DFT results

KTlPaBr$_{6}$ [P$\bar{3}$1c]; r²SCAN+rVV10; electron effective mass for density of states calculations 13 m_e; conduction band effective density of states N$_{c}$ at 300 K 1.2e+21 per cm³; energy offset of the next same-spin conduction band 0.00 eV; absolute energy difference between the majority- and minority-spin conduction band edges 0.42 eV; hole density-of-states effective mass 21 m_e; effective density of states at the valence band edge at 300 K 2.4e+21 per cm³
CoAuSe2 [R-3m]; r2SCAN meta-GGA; reflectivity at 450 nm 37 %; reflectivity at 550 nm 46 %; reflectivity at 633 nm 45 %; reflectivity at 650 nm 45 %
MgNi$_{4}$Ag [F$\bar{4}$3m]; r2SCAN meta-GGA; total magnetic moment per atom 0.28 μB/atom
Sr$_{3}$Ti$_{2}$NbO$_{9}$ [P$\bar{3}$m1]; r²SCAN+U; formation energy -3.38 eV per atom
LaCoP$_{2}$ [P4/nmm]; r2SCAN meta-GGA; size of the Co NMR quadrupolar coupling C$_{Q}$ 14.9 MHz; highest Co NQR frequency 3.19 MHz
C$_{14}$H$_{18}$Br$_{4}$GeN$_{2}$ [C2/m]; r²SCAN+rVV10; mean Bader charge on nitrogen atoms -1.39 e; mean Bader charge on hydrogen atoms 0.06 e; mean Bader charge on germanium atoms 1.72 e; mean Bader charge on carbon atoms 0.14 e; mean Bader charge on bromine atoms -0.51 e
C21H15NO8 [P1]; r²SCAN+rVV10; energy separation ΔE to the next valence band 0.25 eV
YCoNiGe$_{2}$ [I$\bar{4}$m2]; r2SCAN meta-GGA; reflectivity at 450 nm 40 %; reflectivity at 550 nm 38 %; reflectivity at 633 nm 47 %; reflectivity at 650 nm 48 %
La$_{2}$OS$_{2}$ [Cmc2$_{1}$]; r2SCAN meta-GGA; E_above_hull 29 meV atom⁻¹; E$_{coh}$ per atom 6.29 eV per atom; crystallographic density D$_{x}$ 5.13 g/cc
Bi(SeO$_{3}$)Cl [Pnma]; r²SCAN shifted to the HSE06 gap; refractive index at 589 nm for light polarized along a 2.06; b-axis refractive index at 589 nm 2.17; c-axis refractive index at 589 nm 2.09
AcZnAl$_{3}$ [I4mm]; r2SCAN meta-GGA; average QTAIM atomic volume of Ac 26.2 Å3; average QTAIM atomic volume of Zn 24.1 Å3; average QTAIM atomic volume of Al 19.2 Å3
Ta2CoRhSn2 [Pm]; r2SCAN meta-GGA; energy separation ΔE to the next valence band 0.00 eV
Hg2Ni2SF6 [Fd-3m]; r²SCAN+U; ratio of bulk to shear moduli (K/G) 3.54; v$_{l}$ 4.48 km s⁻¹; S-wave velocity V$_{S}$ 2.03 km s⁻¹; average sound velocity 2.29 km s⁻¹; Debye characteristic temperature 283 K; κ$_{ph}$,min 0.82 W/m-K
Sc2SnP [R-3m]; r2SCAN meta-GGA; C11 133 GPa; C12 44.6 GPa; C13 56.6 GPa; C33 145 GPa; C44 50.3 GPa; C14 17.2 GPa
V5Mo4Co [P4/mmm]; r2SCAN meta-GGA; absorptive part of the interband relative permittivity at 0.5 eV 123; absorptive part of the interband relative permittivity at 0.75 eV 57; absorptive part of the interband relative permittivity at 1 eV 54; absorptive part of the interband relative permittivity at 1.25 eV 41; absorptive part of the interband relative permittivity at 1.5 eV 31; absorptive part of the interband relative permittivity at 2 eV 28
CsRbLiI$_{3}$ [Cmcm]; r²SCAN+rVV10; formation energy -1.63 eV per atom